Relaxed structures from a DFT study of interstitial W in Ga3AlP4 (P-43m)

They can include metastable forms and reference structures, such as a clean host or a free molecule. Learned potentials proposed many of the starting structures, and made any amorphous part.

A periodic cell (Al12Ga36P48W, charge +1, atomic moments summing to 0.8 μB), relaxed in r2SCAN:
97
Lattice="5.4595 10.9189 5.4595 5.4595 5.4595 -10.9189 -5.4595 10.9189 -5.4595" pbc="T T T"
Ga 2.73 10.913 -13.646
Ga 2.592 16.202 -13.483
P 4.095 23.208 -12.278
P 1.27 14.896 -12.188
Al 5.441 10.937 -10.902
Ga 2.748 13.596 -10.871
Al -0.027 16.382 -10.881
Ga 2.721 19.11 -10.936
Al 5.444 21.854 -10.897
P 4.107 9.538 -9.555
P 6.82 12.288 -9.551
P 4.092 15.019 -9.558
P 1.364 17.748 -9.558
P 6.81 17.732 -9.559
P 4.091 20.465 -9.558
P 1.356 12.256 -9.533
P -1.383 15 -9.538
Ga 2.731 5.457 -8.187
Ga 5.492 8.184 -8.184
Ga 2.749 10.908 -8.188
Ga 8.169 10.933 -8.164
Ga 0.011 13.652 -8.174
Ga 5.457 13.653 -8.188
Ga 2.736 16.391 -8.194
Ga 8.186 16.37 -8.185
Ga 5.461 19.104 -8.189
Ga 2.717 21.823 -8.192
Ga 5.414 24.515 -8.209
P 1.413 9.48 -6.867
P 4.114 6.811 -6.831
P 6.814 9.567 -6.815
P -1.338 12.247 -6.817
P 4.092 12.289 -6.821
P 1.369 15.025 -6.835
P 6.823 15.01 -6.826
P 4.098 17.744 -6.821
P 9.561 17.726 -6.809
P 1.36 20.465 -6.826
P 6.831 20.468 -6.826
P 4.078 23.175 -6.818
Al 0.098 10.85 -5.551
Ga -2.772 13.785 -5.597
Ga -2.732 8.217 -5.465
Ga 2.76 8.162 -5.452
Ga 2.719 13.659 -5.473
Ga 8.191 13.656 -5.457
Al 0.007 16.374 -5.47
Al 5.456 16.364 -5.465
Ga 2.728 19.106 -5.461
Ga 8.192 19.099 -5.459
Al 5.461 21.821 -5.459
Al -5.424 10.913 -5.446
Al 5.454 10.931 -5.448
P 1.348 6.839 -4.1
P -1.373 9.621 -4.088
P 4.096 9.554 -4.094
P -4.029 12.256 -4.058
W -1.409 12.316 -4.057
P 1.362 12.252 -4.126
P 6.827 12.29 -4.093
P 4.088 15.008 -4.092
P 9.561 15.021 -4.093
P -1.382 15.054 -4.092
P 1.36 17.743 -4.099
P 6.824 17.726 -4.108
P 4.094 20.468 -4.094
Ga 5.453 19.079 -2.754
Ga 2.731 5.487 -2.746
Ga 0.005 8.221 -2.724
Ga 5.458 8.187 -2.727
Ga 2.729 10.903 -2.722
Ga 5.462 13.648 -2.727
Ga 0.125 13.773 -2.683
Ga 2.752 16.405 -2.741
Ga -0.007 19.103 -2.735
Ga 2.724 21.82 -2.729
P 1.297 4.136 -1.426
P -1.361 6.832 -1.377
P 4.093 6.822 -1.362
P 1.373 9.554 -1.357
P -1.408 12.257 -1.409
P 4.099 12.276 -1.37
P 6.825 15.015 -1.363
P 1.358 20.47 -1.375
P 1.421 15.056 -1.308
P 4.1 17.752 -1.348
Ga 2.735 8.183 0.009
Al -0.012 10.913 -0.026
Al 5.461 10.906 -0.004
Ga 2.753 13.61 0.026
Ga 8.183 13.64 -0.002
Al 5.461 16.37 0.002
P 4.093 9.557 1.365
P 6.826 12.271 1.36
P 4.094 15.01 1.366
P 1.379 17.75 1.362
Ga 5.431 13.605 2.705

A periodic cell (Al12Ga36P48W, charge +3, atomic moments summing to 2.4 μB), relaxed in r2SCAN:
97
Lattice="5.4595 10.9189 5.4595 5.4595 5.4595 -10.9189 -5.4595 10.9189 -5.4595" pbc="T T T"
Ga 2.58 16.204 -13.494
P 1.272 14.905 -12.19
Al 5.434 10.946 -10.906
Ga 2.747 13.602 -10.865
Al -0.028 16.38 -10.871
Ga 2.702 19.134 -10.909
Al 5.442 21.866 -10.883
P 4.106 9.534 -9.574
P 4.096 15.012 -9.555
P 1.369 17.74 -9.557
P 6.812 17.734 -9.553
P 4.098 20.463 -9.556
P 1.349 12.255 -9.535
P 6.824 12.27 -9.549
P -1.384 14.989 -9.537
Ga 5.457 8.208 -8.162
Ga 2.772 10.921 -8.212
Ga 8.159 10.913 -8.154
Ga 5.462 13.645 -8.179
Ga 0.026 13.663 -8.177
Ga 2.749 16.393 -8.192
Ga 8.183 16.362 -8.186
Ga 0.005 19.105 -8.18
Ga 5.457 19.1 -8.182
Ga 2.714 21.82 -8.193
Ga 8.184 21.825 -8.182
Ga 5.406 24.52 -8.209
P 1.452 9.46 -6.912
P 4.113 6.794 -6.834
P 6.807 9.56 -6.809
P -1.352 12.261 -6.764
P 4.088 12.279 -6.813
P 1.374 15.024 -6.834
P 6.823 15.004 -6.828
P 4.096 17.743 -6.816
P 9.552 17.731 -6.814
P 1.36 20.464 -6.823
P 6.821 20.468 -6.824
P 4.076 23.175 -6.821
Al 0.139 10.773 -5.593
Ga -2.873 13.786 -5.626
Ga 2.773 8.153 -5.45
Ga 8.183 13.642 -5.465
Ga 2.725 13.668 -5.483
Al 0.016 16.362 -5.474
Al 5.449 16.353 -5.471
Ga 2.72 19.101 -5.462
Ga 8.177 19.094 -5.465
Al 5.451 21.821 -5.462
Al 5.449 10.93 -5.434
P 1.351 6.838 -4.111
P 4.087 9.55 -4.088
P -1.356 9.606 -4.102
P -4.055 12.278 -4.089
W -1.391 12.295 -4.061
P 1.307 12.264 -4.105
P 6.828 12.284 -4.094
P -1.374 14.963 -4.087
P 4.084 14.997 -4.088
P 9.553 15.014 -4.097
P 1.35 17.732 -4.097
P 6.819 17.716 -4.115
P 4.087 20.47 -4.089
Ga 2.747 5.497 -2.762
Ga 2.766 16.417 -2.754
Ga 5.447 19.067 -2.774
Ga 0.03 8.192 -2.701
Ga 2.729 10.883 -2.699
Ga 5.464 13.639 -2.729
Ga 8.18 16.368 -2.734
Ga -0.021 19.09 -2.745
Ga 2.702 21.803 -2.728
Ga 0.168 13.789 -2.583
P 1.274 4.168 -1.465
P -1.375 6.836 -1.376
P 4.097 6.81 -1.357
P -1.371 12.281 -1.402
P 4.094 12.275 -1.371
P 6.823 15.008 -1.367
P -1.365 17.73 -1.367
P 4.11 17.756 -1.351
P 1.346 20.456 -1.377
P 1.378 9.536 -1.343
P 1.463 15.094 -1.274
Ga 2.746 8.165 0.022
Al 0.018 10.89 0.003
Al 5.458 10.898 -0.001
Ga 2.764 13.602 0.039
Ga 8.18 13.635 -0.009
Al 5.462 16.363 -0.003
Ga 2.704 19.109 -0.028
Al -0.003 21.807 -0.017
P 4.089 9.55 1.366
P 6.828 12.272 1.363
P 4.093 15.015 1.367
P 1.379 17.757 1.377
Ga 5.419 13.599 2.694

A periodic cell (Al6Ga18P24W, charge +3, net moment 3 μB), relaxed in HSE06 with forces of up to 0.11 eV/Å left:
49
Lattice="-5.4595 -5.4595 5.4595 -5.4595 5.4595 5.4595 -5.4595 0 -10.9189" pbc="T T T"
Ga -8.151 0.032 -8.21
P -6.801 1.357 -6.796
Ga -8.34 -2.588 -5.635
Ga -8.196 2.736 -5.473
Al -10.88 5.418 -5.465
Al -5.46 0.007 -5.42
P -9.475 -4.118 -4.087
P -12.257 -1.373 -4.075
P -6.81 -1.442 -4.082
P -9.532 1.357 -4.086
P -4.08 1.355 -4.082
P -12.243 4.091 -4.062
Ga -10.92 -2.758 -2.733
Ga -8.162 0.005 -2.74
Ga -2.66 0.03 -2.735
Ga -10.923 2.685 -2.725
Ga -5.244 -2.583 -2.565
P -9.444 -1.469 -1.451
P -6.809 1.359 -1.376
P -12.292 1.325 -1.289
P -3.964 -1.267 -1.247
P -9.639 3.982 -1.249
Al -10.765 -0.153 -0.141
Ga -8.158 -2.766 0.015
Al -5.464 0.029 0.036
Ga -8.152 2.69 0.03
P -6.83 -1.369 1.352
P -12.255 -1.311 1.36
P -9.604 1.325 1.376
W -12.291 1.373 1.402
P -4.075 1.371 1.369
P -6.812 4.083 1.363
Ga -5.485 -2.763 2.7
Ga -5.452 2.709 2.725
Ga -10.876 -2.721 2.756
Ga -8.19 -0.053 2.766
Ga -13.776 -0.2 2.897
P -4.187 -1.268 3.996
P -12.238 1.345 4.044
P -6.779 -4.1 4.132
P -9.527 -1.397 4.12
P -6.831 1.36 4.077
P -4.095 4.062 4.096
Ga -8.157 -2.746 5.48
Al -10.871 -0.043 5.464
Al -5.488 0.031 5.482
Ga -8.129 2.693 5.508
P -9.54 1.351 6.834
Ga -8.215 -0.055 8.199

A periodic cell (Al6Ga18P24W, charge +2, net moment 2 μB), relaxed in HSE06 with forces of up to 0.12 eV/Å left:
49
Lattice="-5.4595 -5.4595 5.4595 -5.4595 5.4595 5.4595 -5.4595 0 -10.9189" pbc="T T T"
P -6.804 -1.336 -9.538
P -6.821 1.377 -6.81
Ga -8.357 -2.574 -5.64
Ga -8.224 2.737 -5.476
Al -5.501 0.013 -5.414
P -9.504 -4.056 -4.092
P -6.845 -1.434 -4.073
P -12.298 -1.342 -4.079
P -9.569 1.377 -4.086
P -4.106 1.371 -4.087
Ga -10.935 -2.716 -2.735
Ga -8.183 0.017 -2.745
Ga -2.686 0.058 -2.735
Ga -10.945 2.725 -2.724
Ga -5.289 -2.573 -2.555
P -6.81 -4.051 -1.398
P -9.498 -1.404 -1.427
P -6.843 1.379 -1.36
P -4.001 -1.237 -1.255
P -12.313 1.372 -1.305
P -9.642 4.041 -1.273
Al -10.858 -0.124 -0.088
Ga -8.197 -2.72 0.012
Al -16.345 0.006 0.007
Al -5.495 0.052 0.044
Ga -8.192 2.726 0.03
P -12.27 -1.37 1.351
P -6.861 -1.337 1.368
W -12.333 1.388 1.406
P -9.633 1.376 1.375
P -4.106 1.403 1.372
P -6.835 4.114 1.364
Ga -5.503 -2.729 2.703
Ga -2.712 0.058 2.698
Ga -5.483 2.742 2.733
Ga -10.904 -2.721 2.766
Ga -8.238 -0.008 2.753
Ga -13.735 -0.19 2.852
P -4.2 -1.236 3.998
P -6.8 -4.072 4.129
P -9.564 -1.364 4.119
P -6.865 1.384 4.082
P -4.117 4.091 4.1
Ga -8.189 -2.716 5.473
Al -10.921 0.002 5.45
Al -5.517 0.052 5.482
Ga -8.164 2.729 5.505
P -9.568 1.373 6.83
Ga -8.229 -0.013 8.21

A periodic cell (Al6Ga18P24W, charge +1, net moment 1 μB), relaxed in HSE06:
49
Lattice="-5.4595 -5.4595 5.4595 -5.4595 5.4595 5.4595 -5.4595 0 -10.9189" pbc="T T T"
P -6.827 -1.347 -9.542
P -6.819 1.396 -6.822
Ga -8.295 -2.553 -5.569
Ga -8.211 2.751 -5.458
Al -5.484 0.047 -5.428
P -9.51 -4.096 -4.086
P -12.293 -1.346 -4.081
P -6.842 -1.323 -4.084
P -9.584 1.395 -4.079
Ga -10.912 -2.721 -2.754
Ga -8.2 0.043 -2.731
Ga -2.701 0.049 -2.738
Ga -10.973 2.722 -2.706
Ga -5.348 -2.558 -2.634
P -9.501 -1.402 -1.421
P -6.844 1.392 -1.351
P -4.029 -1.271 -1.285
P -12.309 1.347 -1.302
P -9.646 4.038 -1.271
Al -10.85 -0.108 -0.076
Ga -8.169 -2.728 -0.013
Al -16.352 -0.005 0.017
Al -5.494 0.042 0.03
Ga -8.202 2.727 0.047
P -9.551 -4.065 1.368
P -6.845 -1.351 1.368
P -12.282 -1.334 1.359
P -9.612 1.344 1.364
W -12.324 1.397 1.406
P -4.106 1.39 1.37
P -6.83 4.112 1.369
Ga -10.921 -2.705 2.747
Ga -5.497 -2.739 2.711
Ga -8.23 -0.013 2.742
Ga -2.717 0.049 2.716
Ga -5.48 2.738 2.735
Ga -13.76 -0.168 2.856
P -4.181 -1.272 4.027
P -6.809 -4.084 4.13
P -9.561 -1.37 4.112
P -12.274 1.365 4.057
P -6.857 1.376 4.085
P -4.115 4.089 4.102
Al -10.923 -0.006 5.445
Ga -8.188 -2.718 5.474
Al -5.504 0.045 5.484
Ga -8.178 2.72 5.495
P -9.569 1.363 6.832
Ga -8.217 -0.014 8.216

A periodic cell (Al6Ga18P24W), relaxed in HSE06:
49
Lattice="-5.4595 -5.4595 5.4595 -5.4595 5.4595 5.4595 -5.4595 0 -10.9189" pbc="T T T"
Ga -8.16 0.025 -8.208
P -6.817 1.378 -6.819
Ga -8.3 -2.638 -5.567
Ga -8.188 2.751 -5.453
Al -5.476 0.006 -5.443
P -9.557 -4.112 -4.102
P -12.29 -1.363 -4.087
P -6.815 -1.368 -4.104
P -9.557 1.371 -4.094
P -12.267 4.096 -4.097
Ga -10.912 -2.746 -2.752
Ga -8.168 -0.002 -2.758
Ga -2.707 0.026 -2.762
Ga -13.655 -0.009 -2.705
Ga -10.939 2.702 -2.72
Ga -5.353 -2.631 -2.623
P -9.497 -1.417 -1.432
P -6.825 1.371 -1.372
P -4.025 -1.305 -1.307
P -12.271 1.333 -1.334
P -9.604 4.039 -1.308
Al -10.827 -0.083 -0.099
Ga -8.175 -2.749 -0.017
Al -16.353 -0.01 -0.009
Al -5.481 0.019 0.012
Ga -8.189 2.703 0.021
P -12.254 -1.325 1.334
P -9.587 1.33 1.337
P -9.558 -4.084 1.356
P -6.84 -1.36 1.359
W -12.304 1.385 1.386
P -4.092 1.37 1.359
P -6.816 4.092 1.355
Ga -10.924 -2.708 2.723
Ga -5.484 -2.744 2.698
Ga -8.223 -0.006 2.727
Ga -5.467 2.722 2.727
Ga -13.745 -0.102 2.835
P -4.152 -1.303 4.031
P -6.812 -4.101 4.096
P -9.552 -1.379 4.098
P -12.262 1.357 4.099
P -6.836 1.355 4.087
P -4.1 4.077 4.088
Al -10.909 -0.01 5.442
Ga -8.178 -2.731 5.456
Al -5.482 0.019 5.48
Ga -8.165 2.707 5.489
P -9.555 1.349 6.827

A periodic cell (Al6Ga18P24W, charge -1, net moment 1 μB), relaxed in HSE06:
49
Lattice="-5.4595 -5.4595 5.4595 -5.4595 5.4595 5.4595 -5.4595 0 -10.9189" pbc="T T T"
P -6.817 1.372 -6.817
Ga -8.313 -2.66 -5.585
Al -5.483 -0.006 -5.438
Ga -8.186 2.743 -5.448
P -9.55 -4.112 -4.113
P -12.283 -1.361 -4.087
P -6.816 -1.396 -4.104
P -9.56 1.36 -4.095
P -4.103 1.366 -4.104
P -12.254 4.098 -4.085
Ga -10.905 -2.758 -2.754
Ga -8.164 -0.011 -2.761
Ga -2.693 0.035 -2.755
Ga -13.661 -0.012 -2.715
Ga -10.939 2.681 -2.709
Ga -5.332 -2.651 -2.611
P -9.495 -1.426 -1.433
P -6.825 1.363 -1.369
P -4.019 -1.281 -1.307
P -12.284 1.325 -1.327
P -9.61 4.024 -1.303
Al -10.826 -0.082 -0.098
Ga -8.174 -2.765 -0.025
Al -16.357 -0.009 -0.013
Al -5.47 0.022 0.019
Ga -8.198 2.688 0.022
P -6.845 -1.357 1.348
P -12.255 -1.326 1.336
P -9.592 1.326 1.348
P -6.823 4.093 1.349
W -12.307 1.364 1.392
P -4.092 1.386 1.358
Ga -10.928 -2.716 2.72
Ga -5.48 -2.712 2.696
Ga -8.219 -0.012 2.731
Ga -2.705 0.03 2.702
Ga -5.466 2.743 2.728
Ga -13.761 -0.086 2.851
P -4.152 -1.28 4.026
P -6.801 -4.083 4.097
P -9.56 -1.375 4.095
P -12.248 1.356 4.093
P -6.843 1.371 4.084
P -4.096 4.081 4.095
Al -10.903 -0.008 5.449
Ga -8.18 -2.711 5.452
Al -5.493 0.024 5.467
Ga -8.163 2.739 5.489
P -9.553 1.365 6.825

A periodic cell (Al6Ga18P24W, charge +4, net moment 2 μB), relaxed in HSE06 with forces of up to 0.12 eV/Å left:
49
Lattice="-5.4595 -5.4595 5.4595 -5.4595 5.4595 5.4595 -5.4595 0 -10.9189" pbc="T T T"
Ga -8.155 0.031 -8.217
P -6.794 1.355 -6.814
Ga -8.274 -2.523 -5.671
Ga -8.199 2.728 -5.491
Al -10.87 5.399 -5.455
Al -5.462 0.028 -5.416
P -9.422 -4.113 -4.078
P -12.26 -1.366 -4.083
P -6.833 -1.417 -4.069
P -9.533 1.359 -4.096
P -12.248 4.087 -4.058
Ga -10.921 -2.733 -2.739
Ga -8.182 0.031 -2.723
Ga -2.652 0.027 -2.72
Ga -10.924 2.682 -2.737
Ga -5.225 -2.547 -2.625
P -9.448 -1.46 -1.444
P -6.805 1.361 -1.374
P -12.297 1.327 -1.278
P -3.97 -1.273 -1.244
P -9.668 3.966 -1.224
Al -10.784 -0.157 -0.119
Ga -8.156 -2.746 0.022
Al -5.462 0.031 0.037
Ga -8.143 2.688 0.034
P -9.523 -4.11 1.377
P -6.82 -1.368 1.353
P -12.259 -1.332 1.366
P -9.621 1.322 1.373
W -12.367 1.367 1.446
P -4.075 1.373 1.368
P -6.818 4.085 1.367
Ga -5.487 -2.776 2.701
Ga -5.453 2.708 2.719
Ga -10.857 -2.729 2.765
Ga -8.186 -0.063 2.767
Ga -13.754 -0.292 2.922
P -4.202 -1.267 3.989
P -12.246 1.34 4.004
P -9.524 -1.396 4.122
P -6.836 1.363 4.065
P -4.095 4.059 4.09
P -6.764 -4.104 4.153
Ga -8.153 -2.749 5.483
Al -10.872 -0.054 5.467
Al -5.496 0.038 5.476
Ga -8.129 2.688 5.501
P -9.542 1.352 6.829
Ga -8.223 -0.062 8.192

A periodic cell (Al6Ga18P24W, charge +6), relaxed in HSE06 with forces of up to 0.13 eV/Å left:
49
Lattice="-5.4595 -5.4595 5.4595 -5.4595 5.4595 5.4595 -5.4595 0 -10.9189" pbc="T T T"
P -6.807 1.312 -6.845
Ga -8.198 2.517 -5.451
Ga -8.203 -2.462 -5.448
Al -5.466 0.022 -5.406
P -9.538 -4.113 -4.105
P -9.59 1.311 -4.053
P -6.789 -1.346 -4.039
Ga -10.763 2.931 -2.9
Ga -5.435 -2.72 -2.705
Ga -8.144 0.023 -2.709
Ga -2.77 -0.01 -2.71
Ga -11.087 -2.534 -2.549
Ga -5.255 2.552 -2.525
P -9.472 -1.385 -1.372
P -4.122 -1.34 -1.358
P -6.783 -4.045 -1.325
P -14.99 -1.322 -1.315
P -12.319 1.352 -1.333
P -6.85 1.384 -1.337
P -9.589 4.074 -1.283
W -13.655 0.032 0.008
Al -10.69 0.01 0.017
Al -5.469 0 0.007
Al -0.248 0.009 0.004
Ga -8.167 2.728 0.042
Ga -8.146 -2.719 0.061
P -9.537 -4.086 1.343
P -12.33 -1.321 1.341
P -1.468 -1.388 1.393
P -6.812 -1.337 1.377
P -9.525 1.399 1.418
P -4.086 1.378 1.356
P -6.849 4.15 1.374
Ga -5.674 2.555 2.543
Ga -5.505 -2.72 2.725
Ga -8.168 -0.012 2.732
Ga -2.792 0.021 2.732
Ga -13.64 0.012 2.992
P -6.87 -4.062 4.065
P -9.549 -1.31 4.109
P -4.154 -1.343 4.061
P -6.858 1.379 4.131
Ga -8.23 -2.733 5.437
Al -5.477 0.026 5.426
Ga -8.251 2.736 5.418
Al -10.93 -0.009 5.47
P -6.812 -1.383 6.761
P -9.616 1.413 6.806
Ga -8.216 0.013 7.947

A periodic cell (Al6Ga18P24W, charge +5, net moment 1 μB), relaxed in HSE06:
49
Lattice="-5.4595 -5.4595 5.4595 -5.4595 5.4595 5.4595 -5.4595 0 -10.9189" pbc="T T T"
P -6.809 1.323 -6.839
Ga -8.194 -2.495 -5.485
Al -5.467 0.019 -5.413
Ga -8.182 2.55 -5.431
P -9.567 -4.105 -4.1
P -6.802 -1.349 -4.056
P -9.582 1.318 -4.061
Ga -10.778 2.876 -2.845
Ga -5.445 -2.721 -2.712
Ga -8.148 0.02 -2.712
Ga -2.769 -0.014 -2.713
Ga -11.047 -2.567 -2.573
Ga -5.281 2.587 -2.568
P -9.486 -1.369 -1.367
P -4.124 -1.345 -1.358
P -6.794 -4.052 -1.331
P -15.01 -1.324 -1.319
P -12.288 1.372 -1.342
P -6.839 1.385 -1.345
P -9.579 4.086 -1.291
Ga -8.157 -2.718 0.047
W -13.684 0.031 0.005
Al -10.727 0.014 0.018
Al -5.474 -0.004 0.007
Al -0.246 0.013 0.021
Ga -8.168 2.729 0.033
P -9.536 -4.093 1.343
P -1.45 -1.399 1.412
P -12.278 -1.321 1.351
P -6.82 -1.345 1.379
P -9.529 1.402 1.408
P -4.09 1.374 1.353
P -6.844 4.143 1.373
Ga -5.655 2.567 2.566
Ga -5.499 -2.721 2.728
Ga -8.175 -0.003 2.728
Ga -2.786 0.021 2.735
Ga -13.613 -0.021 2.953
P -6.874 -4.065 4.068
P -9.548 -1.312 4.107
P -4.158 -1.332 4.068
P -6.861 1.378 4.137
Ga -8.229 -2.725 5.443
Al -5.483 0.025 5.441
Ga -8.247 2.743 5.433
Al -10.934 -0.006 5.464
P -6.82 -1.379 6.783
P -9.615 1.406 6.803
Ga -8.201 0.043 7.982

A periodic cell (Al6Ga18P24W, charge -2, net moment 2 μB), relaxed in HSE06:
49
Lattice="-5.4595 -5.4595 5.4595 -5.4595 5.4595 5.4595 -5.4595 0 -10.9189" pbc="T T T"
Ga -8.174 -0.011 -8.193
P -6.852 1.354 -6.796
Ga -8.186 -2.67 -5.462
Al -5.458 -0.005 -5.472
Ga -8.178 2.798 -5.469
Al -10.914 0.001 -5.446
P -9.585 -4.046 -4.088
P -12.269 -1.373 -4.086
P -6.809 -1.347 -4.084
P -4.064 1.329 -4.11
P -9.519 1.367 -4.128
Ga -10.899 2.716 -2.788
Ga -10.938 -2.739 -2.673
Ga -8.201 -0.005 -2.733
Ga -2.687 -0.021 -2.749
Ga -5.449 2.62 -2.699
P -6.812 -4.066 -1.356
P -4.078 -1.359 -1.385
P -12.247 1.418 -1.372
P -9.565 4.086 -1.381
P -9.551 -1.355 -1.347
P -6.843 1.32 -1.324
Ga -8.185 -2.717 0.003
W -13.643 -0.12 -0.013
Al -10.893 0.01 0.03
Al -5.455 -0.039 -0.002
Ga -8.192 2.755 -0.008
P -4.068 1.322 1.321
P -6.797 4.07 1.348
P -6.834 -1.358 1.382
P -9.535 1.391 1.361
P -12.077 -1.295 1.549
Ga -5.461 -2.725 2.735
Ga -8.228 -0.02 2.741
Ga -5.464 2.616 2.7
Ga -10.91 2.733 2.72
Ga -13.615 -0.007 2.771
P -6.838 -4.068 4.089
P -9.577 -1.385 4.108
P -4.105 -1.346 4.084
P -6.852 1.324 4.106
Al -5.483 -5.439 5.426
Ga -8.182 -2.705 5.459
Al -10.915 0.004 5.461
Ga -8.185 2.742 5.453
P -9.556 1.396 6.814
P -6.817 4.103 6.803
Ga -8.217 -0.014 8.143
P -9.767 -1.284 9.364

A periodic cell (Al6Ga18P24W, charge +3, net moment 3 μB), relaxed in DD-RSH-CAM:
49
Lattice="-5.4595 -5.4595 5.4595 -5.4595 5.4595 5.4595 -5.4595 0 -10.9189" pbc="T T T"
Ga -8.152 0.035 -8.215
P -6.8 1.352 -6.793
Ga -8.346 -2.585 -5.633
Ga -8.196 2.741 -5.476
Al -10.883 5.413 -5.467
Al -5.456 0.007 -5.423
P -9.481 -4.129 -4.094
P -12.251 -1.368 -4.079
P -6.803 -1.438 -4.09
P -4.08 1.348 -4.085
P -9.531 1.351 -4.093
P -12.234 4.09 -4.055
Ga -10.919 -2.763 -2.736
Ga -8.163 -0.001 -2.742
Ga -2.658 0.033 -2.726
Ga -10.916 2.679 -2.72
Ga -5.247 -2.581 -2.56
P -9.456 -1.462 -1.446
P -6.804 1.353 -1.379
P -12.295 1.323 -1.287
P -3.971 -1.261 -1.242
P -9.638 3.981 -1.241
Al -10.771 -0.153 -0.138
Ga -8.162 -2.77 0.006
Al -5.464 0.033 0.038
Ga -8.15 2.685 0.031
P -6.83 -1.37 1.339
P -12.254 -1.312 1.364
P -9.608 1.322 1.376
W -12.289 1.371 1.399
P -4.082 1.377 1.368
P -6.815 4.091 1.36
Ga -5.48 -2.754 2.696
Ga -5.461 2.712 2.725
Ga -10.869 -2.719 2.758
Ga -8.191 -0.057 2.763
Ga -13.78 -0.198 2.901
P -4.187 -1.259 3.998
P -12.229 1.334 4.049
P -6.766 -4.095 4.133
P -9.523 -1.396 4.126
P -6.837 1.359 4.081
P -4.106 4.062 4.096
Ga -8.153 -2.746 5.481
Al -10.865 -0.046 5.465
Al -5.489 0.033 5.478
Ga -8.13 2.701 5.511
P -9.538 1.35 6.832
Ga -8.217 -0.06 8.201

A periodic cell (Al6Ga18P24W, charge +2, net moment 2 μB), relaxed in DD-RSH-CAM:
49
Lattice="-5.4595 -5.4595 5.4595 -5.4595 5.4595 5.4595 -5.4595 0 -10.9189" pbc="T T T"
P -6.799 -1.338 -9.528
P -6.818 1.373 -6.804
Ga -8.363 -2.566 -5.638
Ga -8.225 2.742 -5.477
Al -5.491 0.014 -5.419
P -9.507 -4.07 -4.104
P -6.834 -1.428 -4.085
P -12.283 -1.343 -4.08
P -9.567 1.369 -4.09
P -4.106 1.369 -4.088
Ga -10.927 -2.725 -2.734
Ga -8.184 0.007 -2.745
Ga -2.685 0.06 -2.73
Ga -10.942 2.715 -2.718
Ga -5.288 -2.565 -2.553
P -9.511 -1.396 -1.417
P -6.843 1.373 -1.362
P -12.323 1.37 -1.3
P -9.641 4.038 -1.269
P -4.004 -1.229 -1.246
Al -10.864 -0.119 -0.083
Ga -8.198 -2.731 -0.004
Al -16.353 -0.001 0.006
Al -5.498 0.055 0.044
Ga -8.193 2.719 0.034
P -12.275 -1.362 1.355
P -6.866 -1.34 1.35
W -12.331 1.393 1.404
P -9.639 1.371 1.382
P -4.111 1.406 1.367
P -6.837 4.118 1.361
Ga -5.505 -2.721 2.699
Ga -2.713 0.063 2.698
Ga -5.485 2.746 2.732
Ga -10.904 -2.718 2.765
Ga -8.235 -0.013 2.75
Ga -13.742 -0.184 2.854
P -4.206 -1.227 3.998
P -6.792 -4.068 4.132
P -9.563 -1.364 4.12
P -12.253 1.391 4.06
P -6.867 1.387 4.083
P -4.123 4.096 4.1
Ga -8.185 -2.712 5.474
Al -10.911 -0.004 5.455
Al -5.519 0.057 5.478
Ga -8.163 2.735 5.508
P -9.569 1.376 6.831
Ga -8.227 -0.018 8.207

A periodic cell (Al6Ga18P24W, charge +1, net moment 1 μB), relaxed in DD-RSH-CAM with forces of up to 0.11 eV/Å left:
49
Lattice="-5.4595 -5.4595 5.4595 -5.4595 5.4595 5.4595 -5.4595 0 -10.9189" pbc="T T T"
P -6.822 -1.343 -9.543
P -6.815 1.395 -6.818
Ga -8.3 -2.548 -5.573
Ga -8.21 2.752 -5.455
Al -5.487 0.046 -5.425
P -9.502 -4.1 -4.089
P -12.289 -1.343 -4.081
P -6.839 -1.331 -4.087
P -9.587 1.392 -4.081
Ga -10.909 -2.725 -2.758
Ga -8.197 0.041 -2.735
Ga -2.7 0.052 -2.737
Ga -10.977 2.719 -2.703
Ga -5.343 -2.553 -2.63
P -9.5 -1.404 -1.423
P -4.026 -1.262 -1.276
P -12.31 1.344 -1.293
P -6.843 1.39 -1.348
P -9.655 4.035 -1.262
Al -10.847 -0.112 -0.08
Ga -8.165 -2.733 -0.017
Al -16.348 -0.004 0.02
Al -5.495 0.044 0.032
Ga -8.203 2.725 0.051
P -9.554 -4.067 1.365
P -12.279 -1.327 1.357
P -6.845 -1.348 1.363
P -9.621 1.342 1.362
W -12.319 1.392 1.4
P -4.109 1.39 1.368
P -6.828 4.117 1.365
Ga -10.924 -2.704 2.746
Ga -5.499 -2.74 2.708
Ga -8.232 -0.013 2.74
Ga -2.717 0.051 2.717
Ga -5.481 2.739 2.735
Ga -13.763 -0.173 2.86
P -4.191 -1.263 4.024
P -12.269 1.361 4.048
P -6.803 -4.087 4.136
P -9.564 -1.368 4.115
P -6.856 1.373 4.086
P -4.118 4.091 4.105
Al -10.925 -0.004 5.442
Ga -8.187 -2.717 5.474
Al -5.506 0.048 5.484
Ga -8.176 2.721 5.498
P -9.573 1.359 6.828
Ga -8.217 -0.013 8.216
